Calculated properties

We ran DFT-PBE on the orthorhombic CuO2Sr(001) surface (6.0 Å thick) and found that its surface energy γ is 0.9 J m⁻².
When the rock-salt aluminium nitride(001) surface (10.1 Å thick) is calculated with DFT (LDA) (remark: doubtful: it includes the strain energy of another functional's geometry), the surface energy γ is 1.7 J m⁻².
We ran PW91 on the (001) surface of stishovite (SiO2) in P42/mnm (4.0 Å film) (remark: doubtful: it includes the strain energy of another functional's geometry) and found that its surface energy γ is 3.0 J m⁻². As measured, SiO2 (phase not stated) has a mean surface energy of 0.2577 J/m² (powder, filler surface in air, sum of dispersion and polar components, gravimetric wetting measurement).
We ran WC on the AgAl(11-20) surface in R-3m, #166 (10.2 Å thick) (remark: doubtful: it includes the strain energy of another functional's geometry) and found that its surface energy γ is 1.1 J m⁻².
We ran PET-OMat-S (machine-learned potential) on the zinc-blende scandium(III) nitride(110) surface in F-43m, #216 (8.6 Å thick) and found that its surface energy γ is 1.5 J m⁻².
We ran rigid-ion Morse (force field) on the rutile germanium(IV) oxide(001) surface (5.8 Å thick) and found that its surface energy γ is 1.8 J m⁻².
When the zinc-blende boron monoarsenide(110) surface (11.9 Å thick) is calculated with DFT (LDA), the surface energy γ is 1.9 J m⁻².
When the FeNi(11-20) surface in P-6m2, #187 (7.4 Å thick) is calculated with DFT-PBEsol, the surface energy γ is 2.6 J m⁻².
We ran DFT-PBEsol on the AuIrSn2Zr2(11-20) surface in R3m, #160 (11.3 Å thick) and found that its surface energy γ is 1.9 J m⁻².
We ran PET-OMat-S+D3(BJ) (machine-learned potential) on the zinc-blende mercury(II) selenide(110) surface in F-43m, #216 (15.5 Å thick) and found that its surface energy γ is 0.3 J m⁻².
When the (11-20) surface of Ti4C3N in R-3m (7.6 Å film) is calculated with PET-OMAD-S (machine-learned potential), the surface energy γ is 3.7 J m⁻².
When the (110) surface of TiSnS4 in Imma (7.5 Å film) is calculated with DFT-PBEsol, the surface energy γ is 0.4 J m⁻².
We ran PBEsol+D3(BJ) on the chalcopyrite copper indium selenide(110) surface (6.2 Å thick) (remark: doubtful: it includes the strain energy of another functional's geometry) and found that its surface energy γ is 0.6 J m⁻².
We ran PET-OMAD-S (machine-learned potential) on the (001) surface of Ta3Ge4Si2 in C222 (6.7 Å film) and found that its surface energy γ is 1.7 J m⁻².
When the ClCsITl(110) surface in P4mm, #99 (14.1 Å thick) is calculated with DFT (LDA) (remark: doubtful: it includes the strain energy of another functional's geometry), the surface energy γ is 0.1 J m⁻².
We ran MEAM (force field) on the rock-salt titanium(IV) carbide(001) surface (17.2 Å thick) and found that its surface energy γ is 3.0 J m⁻². Measurements on TiC (Fm-3m) find a mean surface energy of 1.19 J/m² (polycrystal).
When the AlRu2Ta(110) surface in P4/mmm, #123 (8.7 Å thick) is calculated with DFT (LDA) (remark: doubtful: it includes the strain energy of another functional's geometry), the surface energy γ is 2.8 J m⁻².
When the ordered PbS0.8Se0.2(100) surface in I4/mmm, #139 (8.3 Å thick) is calculated with RPBE (remark: doubtful: it includes the strain energy of another functional's geometry), the surface energy γ is 0.1 J m⁻².
We ran DFT-r2SCAN on the AlAs3GaIn(11-20) surface in P3m1, #156 (6.2 Å thick) and found that its surface energy γ is 0.7 J m⁻².
When the (010) surface of SnS in Pnma (8.0 Å film) is calculated with DFT-PBEsol, the surface energy γ is 0.4 J m⁻².
When the AlBNSb(11-20) surface in R3m, #160 (10.2 Å thick) is calculated with DFT (LDA) (remark: doubtful: it includes the strain energy of another functional's geometry), the surface energy γ is 0.6 J m⁻².
When the MoSi6W2(001) surface in C222, #21 (6.6 Å thick) is calculated with DFT-r2SCAN (remark: doubtful: it includes the strain energy of another functional's geometry), the surface energy γ is 2.2 J m⁻².
We ran DFT-r2SCAN on the Mo3N4Ta(10-10) surface in P-3m1, #164 (7.4 Å thick) and found that its surface energy γ is 2.3 J m⁻².
We ran DFT-PBEsol on the (110) surface of TiRu2Al in P4/mmm (10.7 Å film) and found that its surface energy γ is 2.7 J m⁻².